Task: estimate the r2SCAN meta-GGA result for titanium monosulphide (Pnma) (on the lattice of TiSe).
Answer: density of states within about 0.4 eV of the Fermi level 0.584 states/eV per atom and highest zone-centre vibration of the computed cell 328.2 cm⁻¹

Task: estimate the HSE06 hybrid DFT result for BaHfP2 (C2/m).
Answer: density of states within about 0.4 eV of the Fermi level 0.098 states/eV per atom

Task: estimate the WC result for AuNiSn4 (P4/mmm).
Answer: density of states within about 0.4 eV of the Fermi level 0.470 states/eV per atom

Task: estimate the rMS-RPBEl result for TaSi5Mo2Ru4 (I4/mmm).
Answer: density of states within about 0.4 eV of the Fermi level 0.464 states/eV per atom

Q: What does optB88-vdW give for InAl5P3Bi3 (P3m1) (on the lattice of InAl5P3Sb3)?
A: The density of states within about 0.4 eV of the Fermi level is 0.149 states/eV per atom.

Q: What does HISS give for Y6Co4NiPd (I4/mmm) (-2.4% uniaxial strain along [100])?
A: The density of states within about 0.4 eV of the Fermi level is 0.429 states/eV per atom, the spin polarisation near the Fermi level is 17.48 %, the largest spin moment on one atom is 1.616 μB, the energy relative to the unstrained cell is 4.604 meV/atom and the uniaxial stress, positive in tension is -3.066 GPa.

Task: estimate the optB86b-vdW result for D022 tantalum trialuminide (I4/mmm).
Answer: density of states within about 0.4 eV of the Fermi level 0.186 states/eV per atom

Task: estimate the r2SCAN meta-GGA result for Hf8Fe3Ni (P422).
Answer: density of states within about 0.4 eV of the Fermi level 0.877 states/eV per atom, shear modulus (Hill average) 41.04 GPa, Young's modulus (Hill average) 112.2 GPa, elastic constant C11 200.6 GPa, elastic constant C12 164.4 GPa and elastic constant C13 76.84 GPa

Task: estimate the r2SCAN meta-GGA result for Ba10CaLa (I4/mmm).
Answer: density of states within about 0.4 eV of the Fermi level 1.452 states/eV per atom

Q: What does rVV10 give for HfZr2Co6Sn3 (Immm)?
A: The density of states within about 0.4 eV of the Fermi level is 0.399 states/eV per atom, the spin polarisation near the Fermi level is 19.71 % and the largest spin moment on one atom is 1.075 μB.

Q: What does DFT (PBEsol) give for HfTi2V6Mn3 (Immm)?
A: The density of states within about 0.4 eV of the Fermi level is 1.032 states/eV per atom, the shear modulus (Hill average) is 54.12 GPa, the Young's modulus (Hill average) is 148.3 GPa, the highest zone-centre vibration of the computed cell is 308.6 cm⁻¹, the energy of mixing from TiV2Mn and HfV2Mn in the Immm structure is 3.856 meV/atom and the Poisson's ratio (Hill average) is 0.370.

Q: What does DFT (PBEsol) give for La3SbBiAs (C2/c) (at 0.5 GPa)?
A: The density of states within about 0.4 eV of the Fermi level is 0.221 states/eV per atom.

Task: estimate the r2SCAN meta-GGA result for Rb2KPdCl6 (I4/m).
Answer: density of states within about 0.4 eV of the Fermi level 0.294 states/eV per atom and highest zone-centre vibration of the computed cell 316.1 cm⁻¹

Task: estimate the HSE06 hybrid DFT result for Ga2AsN (Pmc21).
Answer: density of states within about 0.4 eV of the Fermi level 0.027 states/eV per atom

Q: What does DFT-LDA give for Co4Mn3Fe (Im-3m)?
A: The density of states within about 0.4 eV of the Fermi level is 0.909 states/eV per atom, the spin polarisation near the Fermi level is 47.55 % and the largest spin moment on one atom is 2.771 μB.

Q: What does r2SCAN+SOC give for Cu2P (Fm-3m)?
A: The density of states within about 0.4 eV of the Fermi level is 0.389 states/eV per atom.

Q: What does DFT (PBEsol) give for RuIrNi2Si8 (P4/mmm)?
A: The density of states within about 0.4 eV of the Fermi level is 0.281 states/eV per atom, the shear modulus (Hill average) is 51.43 GPa, the Young's modulus (Hill average) is 140.5 GPa, the elastic constant C11 is 203.0 GPa, the elastic constant C12 is 154.2 GPa and the elastic constant C13 is 156.5 GPa.

Q: What does DFT (PBEsol) give for Ti2TaNbGe4As4 (I4mm)?
A: The density of states within about 0.4 eV of the Fermi level is 0.292 states/eV per atom, the shear modulus (Hill average) is 89.99 GPa, the Young's modulus (Hill average) is 222.6 GPa, the highest zone-centre vibration of the computed cell is 315.4 cm⁻¹, the energy of mixing from TiNbGe2As2 and TiTaGe2As2 in the P4mm structure is -0.332 meV/atom and the Poisson's ratio (Hill average) is 0.237.

Q: What does r2SCAN+D3(BJ)-ATM give for Sc6Pd3LiAg2 (Immm)?
A: The density of states within about 0.4 eV of the Fermi level is 0.709 states/eV per atom and the energy of mixing from Sc2PdAg and Sc2PdLi in the Fm-3m structure is -2.019 meV/atom.

Q: What does MS0 give for CuAgIn (Cc)?
A: The density of states within about 0.4 eV of the Fermi level is 0.209 states/eV per atom.

Q: What does DFT (PBEsol) give for Au3Co2NiO6 (C2/m) (remark: not the ground state)?
A: The density of states within about 0.4 eV of the Fermi level is 0.370 states/eV per atom, the spin polarisation near the Fermi level is 32.15 %, the highest zone-centre vibration of the computed cell is 615.3 cm⁻¹ and the largest spin moment on one atom is 0.793 μB.

Task: estimate the HSE06 hybrid DFT result for La2ZnHgHf2As6 (Pm).
Answer: density of states within about 0.4 eV of the Fermi level 0.097 states/eV per atom

Q: What does HSE06 hybrid DFT give for AgRhCo4Al6 (I4/mmm)?
A: The density of states within about 0.4 eV of the Fermi level is 0.172 states/eV per atom and the highest zone-centre vibration of the computed cell is 420.9 cm⁻¹.

Q: What does optB88-vdW give for BaAl2Ge2 (Fmmm)?
A: The density of states within about 0.4 eV of the Fermi level is 0.225 states/eV per atom.

Task: estimate the optB88-vdW result for Sn2Ge9Pb (P3m1).
Answer: density of states within about 0.4 eV of the Fermi level 0.135 states/eV per atom

Q: What does DFT (PBEsol) give for NbCr2C2N (Amm2)?
A: The density of states within about 0.4 eV of the Fermi level is 0.371 states/eV per atom.

Q: What does r2SCAN meta-GGA give for Co3NiSi8 (Pm-3m)?
A: The density of states within about 0.4 eV of the Fermi level is 0.277 states/eV per atom.

Task: estimate the DFT (PBEsol) result for Ba2Cu3Ag (Cm).
Answer: density of states within about 0.4 eV of the Fermi level 0.444 states/eV per atom, highest zone-centre vibration of the computed cell 173.3 cm⁻¹ and energy of mixing from BaAg2 and BaCu2 in the P6/mmm structure 10.23 meV/atom

Q: What does DFT (PBEsol) give for ordered Ge0.25Sn0.625Si0.125 (Cmm2)?
A: The density of states within about 0.4 eV of the Fermi level is 0.147 states/eV per atom, the highest zone-centre vibration of the computed cell is 334.8 cm⁻¹ and the energy of mixing from GeSi3 and GeSn3 in the Cmme structure is 42.15 meV/atom.

Q: What does HSE06 hybrid DFT give for Ca2Pt5AuAl4 (Cmmm) (+1.5% uniaxial strain along [001]) (remark: doubtful)?
A: The density of states within about 0.4 eV of the Fermi level is 0.261 states/eV per atom and the energy relative to the unstrained cell is 2.922 meV/atom.

As measured, Ca (Fm-3m) has a shear modulus of 7.85 GPa (348 K). As measured, Ca (fcc, Fm-3m) has a Young's modulus of 21 GPa.
Q: What does DFT (PBEsol) give for hcp calcium metal (P63/mmc)?
A: The density of states within about 0.4 eV of the Fermi level is 1.471 states/eV per atom, the shear modulus (Hill average) is 9.03 GPa, the Young's modulus (Hill average) is 23.22 GPa, the elastic constant C11 is 29.79 GPa, the elastic constant C12 is 14.98 GPa and the elastic constant C13 is 8.10 GPa.

Task: estimate the DFT-LDA result for Cd3SnSe4 (Pm-3m).
Answer: density of states within about 0.4 eV of the Fermi level 0.170 states/eV per atom, shear modulus (Hill average) 33.10 GPa, Young's modulus (Hill average) 86.56 GPa, highest zone-centre vibration of the computed cell 159.1 cm⁻¹, energy of mixing from CdSe and SnSe in the Fm-3m structure -8.844 meV/atom and Poisson's ratio (Hill average) 0.307